clean a-InGaZnO4 slab, O atom (bonded to C and Si, and to Ga of the surface) of intact adsorbed Si(OEt)4, θ = 0.86 nm⁻²; HSE06 ΔSCF on r2SCAN+rVV10 geometries (remark: not checked against measurements; one small patch, and a learned potential made the glass; at best metastable, as a reacted form is lower); O 1s core-level shift relative to O bonded to C and Si in gas-phase TEOS: 0.07 eV